Simulation summary

hydroxylated monoclinic (-111) HfO2 with surface densities of 2.3 × 10¹⁴ cm⁻² terminal OH, 2.3 × 10¹⁴ cm⁻² bridging OH and 2.3 × 10¹⁴ cm⁻² H2O, Si atom (in C4H13N2Si; bonded to H and 2 N, and to O of the surface) of the adsorbed product of the step O-H* + SiH(NMe2)3 → O-SiH(NMe2)2* + HNMe2, 0.76 nm⁻² coverage
functional: PBEsol ΔSCF on r2SCAN+rVV10 geometries
remark: its lab check passed, but had no case like this; the product may have lower forms
core-level Si 2p3/2 binding energy (from the vacuum level of the adsorbate-free surface, calibrated to one measured line): 105.86 eV

(2×1)-reconstructed Si(100) surface with each dimer atom capped by one Br, surface Si atom (bonded to 3 Si, and to C of the adsorbate; 2.0 Å below the adsorbate-free surface's top heavy atom) beside reacted AlMe3 (split into C2H6AlBr (with Br from the slab, with no bond to the surface) and CH3 (on Si)), 0.85 nm⁻² coverage
functional: HSE06 ΔSCF on r2SCAN+rVV10 geometries
remark: its lab check passed, but had no case like this; other products may be lower
core-level Si 2p3/2 binding energy (from the vacuum level of the adsorbate-free surface, calibrated to one measured line): 105.00 eV
core-level Si 2p3/2 binding-energy shift (relative to the substrate's own line): 0.19 eV